Simulation summary

At the LDA level, tetragonal In2PAs (space group P-4m2) (at 4 GPa) shows a lowest optical phonon at the zone centre (negative if imaginary) of 48.05 cm⁻¹.
According to GGA-PBEsol, rhombohedral ScInN2 (space group R-3m) has a lowest optical phonon at the zone centre (negative if imaginary) of 133.1 cm⁻¹, a mean electronic relative permittivity of 9.101, a long-wavelength refractive index (mean over directions) of 3.017 and a birefringence (extraordinary less ordinary index) of -0.090.
At the GGA-PBE level, quartz (SiO2) (space group P3121) (ε_biax = -1% in the (0001) plane) shows a lowest optical phonon at the zone centre (negative if imaginary) of 116.5 cm⁻¹.
At the GGA-PBE level, tetragonal In2GaAs3 (space group I-4m2) shows a lowest optical phonon at the zone centre (negative if imaginary) of 49.19 cm⁻¹.
According to r²SCAN+rVV10, tetragonal LaOBiS2 (space group P4/nmm) (+1.5% axial strain in the [110] direction) has a lowest optical phonon at the zone centre (negative if imaginary) of -102.3 cm⁻¹.
According to r²SCAN+D3(BJ), rhombohedral YInO3 (space group R32) has a lowest optical phonon at the zone centre (negative if imaginary) of 139.6 cm⁻¹.
At the PET-OMat-S (machine-learned potential) level, orthorhombic Pt4Ni2Ge2Si (space group Amm2) shows a lowest optical phonon at the zone centre (negative if imaginary) of 52.76 cm⁻¹.
According to PBE+D3, β-BaCu2S2 (-2% axial strain in the [100] direction) has a lowest optical phonon at the zone centre (negative if imaginary) of 71.97 cm⁻¹.
According to PET-OMat-S (machine-learned potential), Be2Ir4GaAl (space group R-3m) has a lowest optical phonon at the zone centre (negative if imaginary) of 94.99 cm⁻¹.
According to MACE-MPA-0 (machine-learned potential), orthorhombic Hf2CoRu3Si4 (space group C222) has a lowest optical phonon at the zone centre (negative if imaginary) of -32.54 cm⁻¹.
At the SevenNet-0 (machine-learned potential) level, monoclinic SnSi3O8 (space group C2) shows a lowest optical phonon at the zone centre (negative if imaginary) of 66.97 cm⁻¹.
According to PBE+D3(BJ), hexagonal MoSSe (space group P63mc) (ε_biax = +1.6% in the (0001) plane) has a lowest optical phonon at the zone centre (negative if imaginary) of 32.12 cm⁻¹.
At the MACE-MPA-0 (machine-learned potential) level, orthorhombic BaPbZrSnO6 (space group Pmmm) shows a lowest optical phonon at the zone centre (negative if imaginary) of -110.1 cm⁻¹.
At the GFN1-xTB (tight binding) level, rhombohedral B2Al5P2As5 (space group R3m) shows a lowest optical phonon at the zone centre (negative if imaginary) of 14.37 cm⁻¹.
At the PBE+D3(BJ) level, monoclinic Sn2S3Se (space group Cm) (ε_biax = -1.5% in the (100) plane) shows a lowest optical phonon at the zone centre (negative if imaginary) of 64.69 cm⁻¹.
At the SevenNet-0+D3(BJ) (machine-learned potential) level, monoclinic InSe shows a lowest optical phonon at the zone centre (negative if imaginary) of 31.84 cm⁻¹.
At the LDA level, monoclinic SrSnO2 (space group P21/m) shows a lowest optical phonon at the zone centre (negative if imaginary) of 56.10 cm⁻¹.
At the GGA-PBE level, tetragonal Al6Sb5Bi (space group P-4m2) shows a lowest optical phonon at the zone centre (negative if imaginary) of 38.56 cm⁻¹.
At the GGA-PBE level, cubic LiNiAl2 (space group Fm-3m) shows a lowest optical phonon at the zone centre (negative if imaginary) of 210.8 cm⁻¹.
At the LDA level, InBN2 (space group P-4m2) (+1% uniaxial strain along [110]) shows a lowest optical phonon at the zone centre (negative if imaginary) of 253.1 cm⁻¹.
At the RPBE level, cubic NiV2 (space group Fm-3m) shows a lowest optical phonon at the zone centre (negative if imaginary) of 190.8 cm⁻¹.
According to PET-OMat-S (machine-learned potential), hexagonal Pt6Ge2Si (space group P-6) has a lowest optical phonon at the zone centre (negative if imaginary) of -52.66 cm⁻¹.
According to r²SCAN, hexagonal CdS (space group P63mc) (at the lattice parameters of CdSe) has a lowest optical phonon at the zone centre (negative if imaginary) of 50.29 cm⁻¹.
According to LDA, cubic AgF (space group Pm-3m) (+2% equibiaxial strain in (001), other strain components zero) has a lowest optical phonon at the zone centre (negative if imaginary) of 146.4 cm⁻¹.
According to MACE-MPA-0 (machine-learned potential), Pd4SiGe3 (space group I4mm) has a lowest optical phonon at the zone centre (negative if imaginary) of 32.35 cm⁻¹.
At the MACE-MPA-0 (machine-learned potential) level, orthorhombic Fe7Ni (space group Cmmm) shows a lowest optical phonon at the zone centre (negative if imaginary) of 137.4 cm⁻¹.
According to GGA-PBEsol, a two-dimensional (2D) nanosheet of GeS has a lowest optical phonon at the zone centre (negative if imaginary) of 83.14 cm⁻¹.
According to PET-OMat-S (machine-learned potential), Na3PO4 (space group I-42m) has a lowest optical phonon at the zone centre (negative if imaginary) of 129.5 cm⁻¹.
At the r²SCAN level, hexagonal LaGe2 (space group P6/mmm) shows a lowest optical phonon at the zone centre (negative if imaginary) of -31.99 cm⁻¹.
According to GGA-PBEsol, cubic LaCaAlTiO6 (space group F-43m) has a lowest optical phonon at the zone centre (negative if imaginary) of -180.3 cm⁻¹, a mean electronic relative permittivity of 5.256, a long-wavelength refractive index (mean over directions) of 2.293 and a birefringence (extraordinary less ordinary index) of 0.000.
At the GGA-PBE level, TiGeO4 (space group Cmmm) (+1.6% biaxial strain in the (001) plane, other dimensions held) shows a lowest optical phonon at the zone centre (negative if imaginary) of -71.06 cm⁻¹.
At the SevenNet-l3i5 (machine-learned potential) level, HfZr (space group P-6m2) (+2% biaxial strain in the (0001) plane, other dimensions held) shows a lowest optical phonon at the zone centre (negative if imaginary) of 67.92 cm⁻¹.